Computed values

## intergranular diffusion of Cu along the Σ5 (310)[001] symmetrical tilt boundary in fcc Au
r²SCAN results
remark: this method missed its lab check; may depend on the cell's width
Cu–V pair migration energy along [1-30] (Au sites): 0.52 eV